DFT results

hafnium vanadium antimonide (HfVSb) (I4/mmm)
functional: DFT (PBEsol)
minimum optical phonon frequency ω_min at the Γ point (imaginary modes negative): 76.87 cm⁻¹

RhCu2 (Cmcm), on the lattice of NiCu2
functional: DFT (r2SCAN)
density of states N(E) averaged over approximately E_F ± 0.2 eV: 0.914 states/eV per atom
G_H: 83.43 GPa
isotropic Young's modulus in the Voigt–Reuss–Hill (VRH) scheme: 230.9 GPa
Poisson's ratio (Voigt–Reuss–Hill average): 0.384
polycrystalline longitudinal elastic wave velocity v_l: 6.201 km s⁻¹
transverse elastic wave velocity in the polycrystal: 2.692 km s⁻¹

Ti2Nb2Cr6CoNi (P2/m)
functional: HSEsol
cell volume per atom: 13 Å³/atom

SnNS3 (R-3), uniaxially strained by -3.6% along [11-20]
functional: r²SCAN+rVV10
lattice parameter c: 21.73 Å
crystal density: 3.819 g/cm³
mean nearest-neighbor separation: 1.888 Å
shortest N–neighbor distance in the first coordination shell: 1.681 Å
distance from nitrogen to the furthest atom in its first coordination sphere: 1.705 Å
average Poisson strain: 1.677 %